r2SCAN molecular dynamics run on Ge(100)-(2×1):SH,H (one SH and one H per dimer, same-side SH ordering along the row), recoil ejection of H from the surface, T = 0 K, cell area A = 1.28 nm², E_recoil = 3.314 eV, outward and ⊥ surface, H bound to 1 surface Ge, height −0.89 Å relative to the topmost atom, single trajectory finished: H rise (t = 2.26 fs) = 0.53 Å, H rise (t = 5.28 fs) = 1.05 Å, H rise (t = 9.8 fs) = 1.56 Å, H rise (t = 16.14 fs) = 2.05 Å